Simulation summary

ωB97M-V/SMD//B3LYP-D4 with no outer waters predicts that [CuF(OH)(H2O)3] (solvent: water) (square pyramidal, doublet) has a HOMO energy of -9.969 eV, a LUMO energy (may be a diffuse state) of -0.035 eV, a continuum solvation energy of -151.6 kJ/mol and a dipole moment of 5.11 D.
ωB97M-V/C-PCM//B3LYP-D4 with no outer waters gives the displacement of H2O from [V(H2O)6]³⁺ by NH3 to form [V(NH3)(H2O)5]³⁺ in aqueous solution (remark: the same calculation in ωB97M-V/SMD missed its lab check) a log10 of the binding constant at 25 °C of 7.0.
optB88-vdW//rev-vdW-DF2 gives loss of one H atom from adsorbed CH3C(CH2)CH3 to the surface, forming CH3C(CH2)CH2* and H*, on Al-terminated CuAl2(001) (θ phase) (remark: the same calculation in rev-vdW-DF2 missed its lab check) an activation barrier from the adsorbed reactant of 1.19 eV and an energy of the transition state relative to the gas-phase reactant of 0.15 eV.
LAK on r²SCAN geometries gives β-Ga2O3 (space group C2/m) doped with 6.3×10²⁰ cm⁻³ Si substituting for 1.67% of the Ga (periodically repeated neutral dopants, site with 4 O neighbors, r2SCAN lattice constants of the pristine host, no SOC) (remark: not checked against measurements) a Fermi level above the conduction band edge (undoped host with as many electrons in jellium) of 0.820 eV.
PBE0-D3(BJ)//ωB97X-D3(BJ) gives the gas-phase dissociative ionization e⁻ + AlMe2(OH2) → AlMe2⁺ + H2O + 2 e⁻ (remark: not checked against measurements) a thermochemical threshold energy at 0 K of 6.71 eV.
optB88-vdW//rev-vdW-DF2 gives the reaction Ir(C2H4)2Cp(g) + 6 chd(g) → Ir(s) + 7 C6H6(g) + 7/2 H2(g) + 3 CH4(g) (chd: 1,3-cyclohexadiene) (remark: this method missed its lab check, putting depositions too far uphill) an electronic reaction energy of -5.82 eV, a reaction free energy with each gas at 1 bar (200 °C) of -10.31 eV, a reaction free energy with each gas at 1 bar (300 °C) of -11.06 eV and a reaction free energy with each gas at 1 bar (400 °C) of -11.83 eV.
DFT (r2SCAN) gives SrCd2 [Imma] (r2SCAN structure, axes a < b < c) a ballistic conductance per area (across the (001) plane) of 0.364 ×10¹⁵ S/m², a ballistic conductance per area (across the (100) plane) of 0.377 ×10¹⁵ S/m², a ballistic conductance per area (across the (010) plane) of 0.357 ×10¹⁵ S/m², a ballistic conductance per area (across the (110) plane) of 0.372 ×10¹⁵ S/m², a ballistic conductance per area (across the (101) plane) of 0.381 ×10¹⁵ S/m² and a ballistic conductance per area (across the (011) plane) of 0.364 ×10¹⁵ S/m².
rev-vdW-DF2 predicts that Cu in place of one Al atom 2.1 Å below the Al/Ru-terminated RuAl(110) surface (remark: this method missed its lab check on pure metals) has a substitution energy (Cu taken from solid Cu, Al returned to solid Al) of 2.18 eV and a segregation energy (from the like site 4.2 Å deep, negative if this site is favored) of 0.00 eV.
PBEsol on r²SCAN+rVV10 geometries predicts that a free-standing (101) slab of tetragonal (P42/nmc) Hf0.5Zr0.5O2 with 5 cation layers (Miller indices referred to a 3.6 × 3.6 × 5.2 Å cell, alternating Hf and Zr planes, clean surface) (remark: not checked against measurements) has a surface energy (mean of both faces) of 1.22 J/m2, an energy relative to the bulk monoclinic (P21/c) phase of 449.1 meV per cation, an energy of the crystal that it was cut from relative to the bulk monoclinic (P21/c) phase of 106.6 meV per cation and a magnitude of the difference between its faces' vacuum levels of 0.02 eV.
transition-state theory on optB88-vdW//r²SCAN+rVV10 predicts that the reaction Ge-H* + SiH3Me → Ge-SiH2Me* + H2 (SiH3Me = methylsilane) on Si0.5Ge0.5(100)-(2×1), with one H on each dimer atom (1.22 nm² cell, gas at 10 Pa) (remark: r2SCAN+rVV10 missed its lab check on sticking probabilities; one random arrangement of the alloy) has a log10 of the rate constant of the reaction from the adsorbed state in s⁻¹ (250 °C) of -4.7.
r²SCAN+rVV10 predicts that a (001)-oriented SrRuO3/P4mm-BaTiO3/SrRuO3 heterostructure with RuO2-terminated electrodes under short-circuit boundary conditions (17 cation planes thick, ending in BaO, cubic perovskite SrRuO3 strained to fit the film, abrupt single-domain model, with La in place of all the outermost cations at its top interface, polarized away from the top interface, reached by spontaneous reversal from the opposite polarity, planes counted from the interface that the polarization points away from) (remark: not checked against measurements) has an out-of-plane polar cation-anion offset in cation plane 7 of 0.11 Å, an out-of-plane polar cation-anion offset in cation plane 8 of 0.13 Å, an out-of-plane polar cation-anion offset in cation plane 9 of 0.11 Å, an out-of-plane polar cation-anion offset in cation plane 10 of 0.13 Å, an out-of-plane polar cation-anion offset in cation plane 11 of 0.11 Å and an out-of-plane polar cation-anion offset in cation plane 12 of 0.13 Å.
PBE0-D3(BJ)//ωB97X-D3(BJ) predicts that the reaction CH2FI(g) + e⁻ → CH2F⁻(g) + I(g) (remark: not checked against measurements) has a thermochemical threshold energy at 0 K of 2.23 eV.
LC-ωPBE-D3(BJ)/SMD//B3LYP-D4 gives the aqueous cleavage of the Ga-P bond of Ga(OH)2(H2O)-PH2 (a cluster model of GaP) by HBr (3 further explicit waters, etchant at 1 mol/L, its parts already together, a path on which the metal first binds the new group) (remark: this method missed its lab check; the metal has fewer neighbors than in many solids, so may react far more easily than its film; the metal may hold too few waters; ωB97M-V's barriers on metals are below measured ones) a Gibbs energy barrier at 25 °C (largest rise from the reactants or any minimum reached first) of 61.0 kJ/mol and a log10 of the Eyring rate per bond in s⁻¹ (25 °C, 1 mol/L of preassociated etchant) of 2.1.
TASK on r²SCAN geometries gives ZnO (P63mc) with Lu on 6.25% of the Zn sites (2.6×10²¹ cm⁻³) (periodic array of neutral dopants, at the undoped r2SCAN lattice, no spin-orbit coupling) (remark: not checked against measurements) a theoretical band gap of the undoped host of 2.068 eV.
r²SCAN + T-matrix and Boltzmann transport predicts that the Na_C defect in diamond (C) (neutral defect with 3 unpaired electrons) (remark: this method missed its lab check; leaves out scattering by the defect's spin or reorientation; rough, as it's largely extrapolated to long waves; rough, as a distortion around the defect is nearly unstable) has a lattice thermal conductivity at 300 K (1e21 defects/cm³) of 103 W/(m K).
transition-state theory on HSE06-D3(BJ)//r²SCAN+rVV10 gives the reaction O-[C6H11]* + Hf(NMe2)4 → O-Hf(NMe2)3* + [C6H11]NMe2 (Hf(NMe2)4 = tetrakis(dimethylamido)hafnium) at a full inhibitor layer of 3-hexyne (bound by hexyne + H* → C6H11*; 2.7 per nm²) on OH-terminated amorphous TiO2 (4.1 OH nm⁻²) (A = 1.46 nm², P = 10 Pa) (remark: not checked against measurements; one patch of a glass that a learned potential made; with estimated vibrations) a log10 of the rate constant of the reaction from the adsorbed state in s⁻¹ (250 °C) of -0.9.
r²SCAN on HSE06 geometries gives the Zn_Si defect in β-Si3N4 (charge 0, spin 1, about Cs symmetry, nucleus: Si with 4 N at 1.72 to 1.73 Å, 4.1 Å from the atom with the most spin, mean of 2 alike) (remark: the isotropic part lacks core polarization) an isotropic ²⁹Si hyperfine coupling a of 11.4 MHz and an axial ²⁹Si hyperfine coupling b (A∥ = a + 2b) of 0.16 MHz.
RPBE//rev-vdW-DF2 gives the dissociation of Ru(acac)2* into Ru(CH3C(O)CHC(CH2)O)(acac)* and H* on the Ru(0001) surface (acac: acetylacetonate) (remark: this method puts whole depositions too far uphill) a reaction energy (each species adsorbed separately) of -0.55 eV.
detailed balance with unit sticking on rev-vdW-DF2 gives SiF2I2 adsorbed on Si-terminated CoSi2(111) (remark: this method missed its lab check on binding energies) a log10 of the desorption rate constant in s⁻¹ (200 °C) of 12.7, a log10 of the desorption rate constant in s⁻¹ (300 °C) of 13.4 and a log10 of the desorption rate constant in s⁻¹ (400 °C) of 13.8.
DFT (r2SCAN) gives an In atom (bonded to 6 O; 3.34 Å from the defect) at interstitial H (charge +1; as a hydroxyl; nearest metals In at 2.4 Å, In at 2.5 Å, In at 2.6 Å, Ga at 3.1 Å and In at 3.1 Å) in amorphous InGaZnO_x (In/Ga/Zn molar ratio 3/1/1) (remark: not checked against measurements; a learned potential made the glass; without the cell's charged background, about 0.2 eV higher per unit of positive charge; with the core hole its sign may differ) an initial-state In 1s binding-energy shift (relative to its element's mean in the defect-free film) of -0.14 eV and an initial-state In 1s binding-energy shift (relative to the same atom without the defect) of 0.08 eV.
RPBE on rescaled r²SCAN geometries gives an isolated [110] nanowire with a diameter of 0.58 nm, made of tetragonal WSi2 [I4/mmm] (modeled as a periodic W3Si6 cell of 9 atoms) (remark: this method missed its lab check on elements' work functions; partly reconstructed from the ideal cut) a work function of 4.62 eV.
rev-vdW-DF2 gives Rh(C2H4)2(acac) adsorbed on Rh(111) precovered with 15.9 Si per nm² (1.57 nm² cell, acac: acetylacetonate) a longest Rh-C bond length within the adsorbate of 2.13 Å, a longest C-C bond length within the adsorbate of 1.51 Å, a Rh-O bond length within the adsorbate of 2.04 Å and a C-O bond length within the adsorbate of 1.28 Å.
r²SCAN+rVV10 gives a C atom (in C2H6Al; bonded to 3 H and Al) of reacted AlMe2Cl (split into C2H6Al (on W) and Cl (on W)) on pristine W(110) (at a coverage of 0.88/nm²) (remark: other products may be lower) a bond length C-H of 1.09 Å, a bond length C-Al of 1.96 Å and a height above the adsorbate-free surface's top heavy atom of 3.9 Å.
r²SCAN+rVV10 on rescaled rev-vdW-DF2 geometries predicts that substitutional Mg at a site 4.7 Å below the Al(111) surface (remark: the same calculation in rev-vdW-DF2 missed its lab check on pure metals) has a substitution energy (Mg taken from solid Mg, Al returned to solid Al) of 0.19 eV.
RPBE + transition-state theory with a kT/h prefactor predicts that an O-vacancy defect near the SiO2/Si(001) interface, structure 2 (1.4 Å into the Si from interface 1, total charge 0, reaction: Si-Si + H2 → Si-H + H-Si) (remark: one path at one site in one model; may include a change elsewhere in the stack; not checked against measurements) has a log10 of the zero-point-corrected reverse rate per second (at 125 °C) of -7.1 and a log10 of the zero-point-corrected reverse rate per second (at 400 °C) of 1.3.
harmonic transition-state theory on r²SCAN+rVV10//rev-vdW-DF2 predicts that the reaction N2H4* + Br* → NH2NH* + HBr* on N/Ti-terminated TiN(100) (remark: the same calculation in rev-vdW-DF2 missed its lab check on barriers; freeing the products takes more than this barrier; a lower minimum lies just before the saddle; only an estimate, as no saddle converged; a reactant or product has no intact minimum) has a log10 of the forward rate constant in s⁻¹ (200 °C, per site at unit coverages) of -1.7, a log10 of the forward rate constant in s⁻¹ (300 °C, per site at unit coverages) of 1.1 and a log10 of the forward rate constant in s⁻¹ (400 °C, per site at unit coverages) of 3.0.
r²SCAN+rVV10 gives a Cl atom (bonded to Sn; 4.5 Å above the adsorbate-free surface's top heavy atom) of intact adsorbed SnCl4 on low-cristobalite SiO2 (101) facet terminated by single silanols at 4.9/nm² (at a coverage of 0.61/nm²) a bond length Cl-Sn of 2.33 Å.
B2GP-PLYP-D3(BJ)//ωB97X-D3(BJ) gives the gas-phase dissociative electron attachment e⁻ + InMe(OSiH3) → InMe + SiH3O⁻ (remark: not checked against measurements) a thermochemical threshold energy at 0 K of -0.39 eV.
rev-vdW-DF2 predicts that the reaction Co(iPr-amd)2* + O* → Co(CH3CH(CH2)NC(CH3)NCH(CH3)CH3)(iPr-amd)* + OH* on Co(0001) (iPr-amd: N,N'-diisopropylacetamidinate) (remark: this method puts whole depositions too far uphill) has a reaction energy (each species adsorbed separately) of -0.25 eV.
scalar-relativistic r²SCAN gives an isolated Ar⁰–Ge⁰ atom pair (lowest state found, E_int/Vnn, with Vnn the nuclear repulsion energy) (remark: not checked against measurements) a screening function (1.8 Å apart) of 0.000874, a screening function (2 Å apart) of 0.000428, a screening function (2.2 Å apart) of 0.000194, a screening function (2.4 Å apart) of 7.43e-05, a screening function (2.6 Å apart) of 1.58e-05 and a screening function (2.8 Å apart) of -1.01e-05.
r²SCAN+rVV10 predicts that wurtzite AlN alloyed with In at 16.7% of the cation sites ((0001) epitaxial film, -3% biaxial strain, alloy modeled by one Al40In8N48 SQS) (remark: not checked against measurements) has a static permittivity perpendicular to c (at fixed strain) of 7.95 and a static permittivity along c (at fixed strain) of 9.27.
DFT (PBEsol) gives Si in bcc Mo at the Σ = 3 symmetric tilt boundary, GB plane (111), rotation axis [1-10] (one segregated atom for every 0.69 nm² of boundary) (remark: the same calculation in r2SCAN missed its lab check) a segregation energy from a substitutional site in bulk Mo (negative if bound) (most stable site) of -0.81 eV.